DFT results

Formula; Symmetry; System; Functional; Remark; Result
SrRh2SiGe; P4/nmm; (110) surface, 6.3 Å film; r²SCAN+SOC; -; N(E) within ~0.2 eV of EF 0.590 states/eV per atom
cubic NpB12 (neptunium dodecaboride); Fm-3m; C on the B site (CB), 8.33% C; HSEsol; -; "N(E) within ~0.4 eV of EF 0.109 states/eV per atom; near-EF spin polarization -6.85 %; total spin moment per cell 3.889 μ_B; largest local spin magnetic moment μ_spin 3.136 μ_B"
CrB-type manganese monoboride; -; Ni on the Mn site (NiMn), 1 in 12; optB88-vdW; doubtful: it includes the strain energy of another functional's geometry; substitutional energy 0.73 eV
vysotskite (palladium sulfide); -; Ca on the Pd site (CaPd) (site 3 of 3), 1 in 16; DFT (LDA); doubtful: it includes the strain energy of another functional's geometry; substitutional energy -2.34 eV
triclinic Ag2V4O11 (silver vanadium oxide); P-1; Zr on the vanadium site (Zr_V) (site 2 of 2), 1 in 8; DFT (r2SCAN); -; calculated occupied-unoccupied gap 0.546 eV
cubic GaFe6Ge; Fm-3m; -; PET-OMat-S (machine-learned potential); -; "GH 64.02 GPa; aggregate Young's modulus Y (VRH) 166.7 GPa; highest Γ-point phonon frequency of the simulation cell 304.5 cm⁻¹; Fe3Ge–Fe3Ga mixing energy (Pm-3m endmembers as reference) -3.954 meV atom⁻¹; Poisson's ratio (Voigt–Reuss–Hill average) 0.302; longitudinal acoustic velocity (polycrystalline average) 5.250 km s⁻¹"
orthorhombic MnMg3O4; Cmmm; Al on the Mn site (AlMn), 1 in 8; DFT (r2SCAN); -; substitutional energy 0.29 eV
In2PAs; I212121; Cd substituting for In (site 2 of 3), 1 in 16; hybrid DFT (HSE06); -; "calculated widest band gap in the vicinity of the Fermi level 0.804 eV; calculated occupied-unoccupied gap 0.000 eV"
orthorhombic CdPb2S3(001) surface; Immm; 18.2 Å film; DFT-PBEsol; -; electron affinity 3.82 eV
orthorhombic NiZn2MgO4; Cmmm; -; PBEsol+DMFT; -; calculated energy gap 3.69 eV
tetragonal Er2Mg; I4/mmm; -; hybrid DFT (HSE06); -; magnetic moment per atom 1.71 μB per atom
monoclinic Pt3Fe2VTi6N3; C2/m; -; MACE-MPA-0 (machine-learned potential); -; bulk modulus 202 GPa
CoTeS; -; Se substituting for S in a sheet, 1 in 12; DFT-PBEsol; doubtful; work function Φ 4.31 eV
monoclinic Zn3Hg3SeTe5; Pm; neutral missing Hg atom (VHg) (site 2 of 3), 24-atom cell; DFT (r2SCAN); -; "average outward movement of the atoms coordinating the defect site -0.284 Å; maximum atomic displacement in the host lattice 0.344 Å"
Zr7TaCo2Ni2; Cmm2; -; MACE-MPA-0 (machine-learned potential); -; atomic volume 18.1 Å3/atom
MoIr; P4/mmm; (110) surface, 5.8 Å film; MACE-MPA-0 (machine-learned potential); -; surface energy per unit area 3.17 J/m²